First-principles data

* a Ge dangling bond (backed by two O and one Ge) with B in place of the Ge near the interface of GeO2 on Ge(001) (model 2), 1.2 Å into the amorphous GeO2 from interface 1: HISS (remark: one site in one model; not checked against measurements) passivation reaction energy (negative if exothermic) exchanging atoms with α-rhombohedral B and Ge (Fermi level at mid-gap of Ge) -2.25 eV